Calculated properties

With CCSD(T)//ωB97X-D3(BJ), we obtain for the gas-phase dissociative electron attachment e⁻ + GaCl2(OSiH3) → GaCl2 + SiH3O⁻ (remark: not checked against measurements) a 0 K thermochemical limit for the reaction of 1.32 eV.

With B2GP-PLYP-D3(BJ)//ωB97X-D3(BJ), we obtain for the gas-phase dissociative ionization e⁻ + 2-C4F8 → CF3CFCCF3⁺ (rearranged) + F + 2 e⁻ (parent molecule: (E)-octafluoro-2-butene) (remark: this method's mean absolute error is over its lab check's limit) a 0 K thermochemical limit for the reaction of 13.17 eV.

Calculations on the reaction IrBr(CO)(g) + e⁻ → IrBr(g) + CO⁺(g) + 2e⁻ with CCSD(T)//ωB97X-D3(BJ) (remark: not checked against measurements) yield a 0 K thermochemical limit for the reaction of 16.47 eV.

Calculations on the gas-phase DEA pathway of OAc with CO$_{2}$⁻ as the ionic fragment and CH$_{3}$ as the neutral fragment (parent molecule: the neutral radical of the acetato ligand) with CCSD(T)//ωB97X-D3(BJ) (remark: not checked against measurements) yield a 0 K thermochemical limit for the reaction of -0.13 eV.

With r²SCAN-D4//ωB97X-D3(BJ), we obtain for the SiFClBr + Br⁺ + 2e⁻ channel in the electron ionization of gas-phase SiFClBr$_{2}$ (remark: not checked against measurements) a 0 K thermochemical limit for the reaction of 15.70 eV.

Calculations on O$_{2}$CH⁻ formation via the gas-phase ion-pair process Rh(O$_{2}$CH) + e → O$_{2}$CH⁻ + Rh⁺ + e with ωB97M-V//ωB97X-D3(BJ) (remark: not checked against measurements; an atom's spin-orbit lowering may be too small) yield a 0 K thermochemical limit for the reaction of 7.57 eV.

Calculations on the gas-phase dissociative ionization e⁻ + V(NMe2)3 → V(NMe2)2 + NMe2⁺ + 2 e⁻ with B2GP-PLYP-D3(BJ)//ωB97X-D3(BJ) (remark: not checked against measurements; a ground state's spin is unsure; the ion is taken intact, though it has a lower isomer) yield a 0 K thermochemical limit for the reaction of 12.00 eV.

Calculations on the reaction W(CF$_{3}$)F$_{5}$(g) + e⁻ → WF$_{5}$(g) + CF$_{3}$⁺(g) + 2e⁻ with B2GP-PLYP-D3(BJ)//ωB97X-D3(BJ) (remark: not checked against measurements) yield a 0 K thermochemical limit for the reaction of 10.81 eV.

With B2GP-PLYP-D3(BJ)//ωB97X-D3(BJ), we obtain for H-atom loss on electron ionization of gaseous BHFCl (products: BFCl⁺ + H + 2 e⁻) (remark: not checked against measurements) a 0 K thermochemical limit for the reaction of 12.30 eV.

With r²SCAN-D4//ωB97X-D3(BJ), we obtain for H-atom loss on electron ionization of gaseous YH$_{2}$(NH$_{2}$) (products: YH(NH$_{2}$)⁺ + H + 2 e⁻) (remark: not checked against measurements) a 0 K thermochemical limit for the reaction of 8.70 eV.

With CCSD(T)//ωB97X-D3(BJ), we obtain for OH⁻ formation from SiF$_{2}$(OH)$_{2}$ by gas-phase DEA with loss of neutral SiF$_{2}$(OH) (remark: not checked against measurements) a 0 K thermochemical limit for the reaction of 4.20 eV.

With r²SCAN-D4//ωB97X-D3(BJ), we obtain for CF$_{3}$⁻ formation from GeH$_{2}$(CF$_{3}$) by gas-phase DEA with loss of neutral GeH$_{2}$ (remark: not checked against measurements) a 0 K thermochemical limit for the reaction of 0.62 eV.

Calculations on the gas-phase ion-pair formation e⁻ + AlMe2Br → AlMeBr⁺ + CH3⁻ + e⁻ with ωB97M-V//ωB97X-D3(BJ) (remark: not checked against measurements) yield a 0 K thermochemical limit for the reaction of 10.29 eV.

Calculations on TaCl⁻ formation by electron attachment to gas-phase TaClBr with loss of a neutral bromine atom with PBE0-D3(BJ)//ωB97X-D3(BJ) (remark: not checked against measurements; includes a large, rough spin-orbit shift; a ground state's spin is unsure) yield a 0 K thermochemical limit for the reaction of 3.39 eV.

Calculations on Cl-atom loss on electron ionization of gaseous ZnCl(NH$_{2}$) (products: Zn(NH$_{2}$)⁺ + Cl + 2 e⁻) with r²SCAN-D4//ωB97X-D3(BJ) (remark: not checked against measurements) yield a 0 K thermochemical limit for the reaction of 12.70 eV.

With ωB97M-V//ωB97X-D3(BJ), we obtain for the reaction GeH$_{3}$(SH)(g) + e⁻ → GeH$_{3}$(g) + SH⁺(g) + 2e⁻ (remark: not checked against measurements) a 0 K thermochemical limit for the reaction of 13.67 eV.

With r²SCAN-D4//ωB97X-D3(BJ), we obtain for the gas-phase ion-pair formation e⁻ + iBu → iPr⁺ + CH2⁻ + e⁻ (parent molecule: isobutyl radical) (remark: not checked against measurements) a 0 K thermochemical limit for the reaction of 10.70 eV.

With B2GP-PLYP-D3(BJ)//ωB97X-D3(BJ), we obtain for gas-phase negative ion formation via e⁻ + SbHF → SbH + F⁻ (remark: not checked against measurements) a 0 K thermochemical limit for the reaction of 0.82 eV.

With ωB97M-V//ωB97X-D3(BJ), we obtain for the gas-phase dissociative electron attachment e⁻ + SnMeI3 → SnI3 + CH3⁻ (remark: not checked against measurements) a 0 K thermochemical limit for the reaction of 2.60 eV.

With CCSD(T)//ωB97X-D3(BJ), we obtain for the ClO$_{2}$ + O⁺ + 2e⁻ channel in the electron ionization of gas-phase ClO$_{3}$ (remark: not checked against measurements) a 0 K thermochemical limit for the reaction of 15.01 eV.

With CCSD(T)//ωB97X-D3(BJ), we obtain for the gas-phase dissociative ionization e⁻ + Al(SiMe3)Cl → Al(SiMe3) + Cl⁺ + 2 e⁻ (remark: not checked against measurements) a 0 K thermochemical limit for the reaction of 16.85 eV.

With B2GP-PLYP-D3(BJ)//ωB97X-D3(BJ), we obtain for the gas-phase ion-pair formation e⁻ + GaH(NMe2)2 → Ga(NMe2)2⁺ + H⁻ + e⁻ (remark: not checked against measurements) a 0 K thermochemical limit for the reaction of 9.05 eV.

Calculations on the gas-phase dissociative electron attachment e⁻ + Mo(NtBu)2F2 → Mo(NtBu)F2 + NtBu⁻ with B2GP-PLYP-D3(BJ)//ωB97X-D3(BJ) (remark: not checked against measurements; the double hybrid and the other functionals disagree) yield a 0 K thermochemical limit for the reaction of 4.94 eV.

With r²SCAN-D4//ωB97X-D3(BJ), we obtain for Cl-atom loss on electron ionization of gaseous GeH$_{2}$Cl$_{2}$ (products: GeH$_{2}$Cl⁺ + Cl + 2 e⁻) (remark: not checked against measurements) a 0 K thermochemical limit for the reaction of 12.13 eV.

With PBE0-D3(BJ)//ωB97X-D3(BJ), we obtain for the capture of a free electron by vapor-phase IrI(CO)3 with dissociation to IrI(CO)2⁻ + CO (remark: not checked against measurements) a 0 K thermochemical limit for the reaction of -0.54 eV.

Calculations on the gas-phase dissociative ionization e⁻ + Se(OEt) → Se⁺ + OEt + 2 e⁻ with r²SCAN-D4//ωB97X-D3(BJ) (remark: not checked against measurements; a structure keeps a stray imaginary mode) yield a 0 K thermochemical limit for the reaction of 12.11 eV.

Calculations on the gas-phase dissociative ionization e⁻ + InHMeCl → InHMe⁺ + Cl + 2 e⁻ with CCSD(T)//ωB97X-D3(BJ) (remark: not checked against measurements) yield a 0 K thermochemical limit for the reaction of 10.50 eV.

With ωB97M-V//ωB97X-D3(BJ), we obtain for the gas-phase dissociative ionization e⁻ + GeCl3(OEt) → GeCl3 + OEt⁺ (rearranged) + 2 e⁻ (remark: not checked against measurements) a 0 K thermochemical limit for the reaction of 9.86 eV.

With ωB97M-V//ωB97X-D3(BJ), we obtain for the gas-phase ion-pair formation e⁻ + Si(OH)(OMe)2 → Si(OMe)2⁺ + OH⁻ + e⁻ (remark: not checked against measurements) a 0 K thermochemical limit for the reaction of 10.09 eV.

Calculations on CClBr$_{2}$⁻ formation by electron attachment to gas-phase CHClBr$_{2}$ with loss of a neutral hydrogen atom with CCSD(T)//ωB97X-D3(BJ) (remark: not checked against measurements) yield a 0 K thermochemical limit for the reaction of 1.68 eV.

With B2GP-PLYP-D3(BJ)//ωB97X-D3(BJ), we obtain for the gas-phase dissociative ionization e⁻ + Ni(OH)(Me-amd) → Ni(Me-amd)⁺ + OH + 2 e⁻ (Me-amd: N,N'-dimethylacetamidinato) (remark: not checked against measurements) a 0 K thermochemical limit for the reaction of 9.90 eV.

Calculations on the gas-phase ion-pair formation e⁻ + InMe2(iBu) → InMe2⁻ + iBu⁺ (rearranged) + e⁻ with r²SCAN-D4//ωB97X-D3(BJ) (remark: not checked against measurements) yield a 0 K thermochemical limit for the reaction of 7.58 eV.